With r²SCAN+rVV10, we obtain for magnesium replacing nickel in NiSi (nickel monosilicide) (Pmmn) (on 1 of 16 sublattice sites) a density of states within about 0.4 eV of the Fermi level of 0.322 states/eV per atom. Calculations on AlY3(1 1 1) (Pm-3m) (film 5.4 angstroms in thickness) with r2SCAN yield a surface energy of 1.04 J/m2. With r2SCAN, we obtain for neutral tellurium on the lead site (next to 6 Se) in Pb8SSe6Te (Cmmm) (32-site supercell) (remark: doubtful: the moment doesn't fit the electron count, so bands are partly filled on this k-mesh) a computed gap between filled and empty levels of 0.000 eV. Calculations on PbSr5Te6 (P-31m) with LDA (VWN) yield a computed band gap of 1.96 eV. Calculations on neutral interstitial nitrogen in AlGa2NiRh2Hf3 (Cm) (27-atom host supercell, chemical potentials taken from the elemental phases) with SG4 (remark: doubtful: it includes the strain energy of another functional's geometry) yield a defect formation energy of -0.99 eV. With r2SCAN, we obtain for AlBN2(1 0 0) (P-4m2) (film 4.2 angstroms in thickness) a computed smallest direct gap of 1.668 eV. Calculations on arsenic replacing oxygen (4-fold site) in In2Ge2O7 (indium germanate) (Fd-3m) (on 1 of 28 sublattice sites) with r²SCAN+rVV10 yield a net spin moment of the cell of 1 μB and a largest spin moment on one atom of 0.273 μB. Calculations on zinc replacing gold (12-fold site) in Cu2Au7 (P-62m) (on 1 of 21 sublattice sites) with HSE06 (remark: doubtful) yield a density of states within about 0.4 eV of the Fermi level of 0.238 states/eV per atom.